Simulation summary

formula  system  functional  remark  share of the conduction band edge on W [%]  spin splitting of the conduction band edge (minority minus majority) [eV]
W-doped β-Ga2O3 (C2/m, 1.67% of Ga sites substituted, 6.3×10²⁰ cm⁻³)  ordered neutral dopants, site CN = 6 (O neighbors), undoped-host lattice (r2SCAN), site sym. m, w/o SOC  LAK on r²SCAN geometries  not checked against measurements; dopant states pin the Fermi level, so the carrier count is an estimate  5.4  0.011
P42/mnm phase of SnO2 in which tungsten substitutes for 3.12% of the tin atoms (8.6×10²⁰ dopants per cm³)  periodically repeated neutral dopants, lattice constants fixed at the undoped r2SCAN values, no SOC  r²SCAN  not checked against measurements  3.3  -0.020
In2O3 (Ia-3) with W on 3.12% of the In sites (9.5×10²⁰ cm⁻³)  periodic array of neutral dopants, site beside 6 O, at the undoped r2SCAN lattice, site symmetry 2, no spin-orbit coupling  r²SCAN  not checked against measurements; another form is close in energy, and other methods may prefer it  0.9  0.023
R3m InGaZnO4 with 11.1% of the In atoms replaced by W (1.4×10²¹ cm⁻³)  crystalline, separate Ga and Zn layers, periodic dopants (q = 0, site sym. m), undoped r2SCAN cell, w/o SOC  TASK on r²SCAN geometries  not checked against measurements; dopant states pin the Fermi level, so the carrier count is an estimate  14  0.181